{"compound": "MgZn5O6", "space_group": "R3", "method": "MACE-MPA-0+D3(BJ) (machine-learned potential)", "elastic modulus C44 [GPa]": 35.56, "Voigt-Reuss-Hill Poisson ratio ν_VRH": 0.369}
{"compound": "Cs2PtF6", "space_group": "#225", "system": "O_F, 16.7% O", "method": "DFT-PBEsol", "average distance from the dopant atom to the nearest neighboring atom [Å]": 1.860, "volume change per atom [%]": -0.454}
{"compound": "Y2ScInN4", "space_group": "#166", "method": "DFT-PBEsol", "calculated lowest direct bandgap [eV]": 1.421}
{"compound": "tetragonal BaFe2As2 (101) surface", "space_group": "#139", "system": "7.5 Å film", "method": "DFT-PBEsol", "remark": "doubtful", "calculated bandgap energy [eV]": 0.00, "expt.": "bulk BaFe2As2 (phase not stated): band gap 0 eV (a metal, no gap)"}